WTe2, sheet, +4% uniaxial strain in its plane, at right angles to a shortest lattice vector
functional: WC
work function Φ: 4.40 eV

B2NP [Pmm2]
functional: GFN1-xTB (tight binding)
remark: doubtful
calculated E_gap: 0.87 eV

Mn2Ag3Ni3 [P-4m2]
functional: MACE-MPA-0 (machine-learned potential)
atomic volume: 14.4 Å³ per atom

WTiMo2S8 [Pmm2]
functional: rev-vdW-DF2
mass density: 5.224 g/cm^3
mean nearest-neighbor separation: 2.409 angstrom
a-axis lattice constant: 3.194 angstrom
unit-cell parameter b: 12.15 angstrom
length of lattice vector c: 5.569 angstrom
average of the 3 shortest interatomic distances from the S site: 2.416 angstrom